Simulation summary

gaseous SnF4(SMe2), name: (dimethyl sulfide)tetrafluorotin
functional: ωB97X-D3(BJ)
Hirshfeld charge of the tin atom: 0.76 e
lowest Hirshfeld partial charge on any F atom: -0.29 e
most positive fluorine Hirshfeld atomic charge: -0.28 e
Hirshfeld charge on the dimethyl sulfide ligand: 0.38 e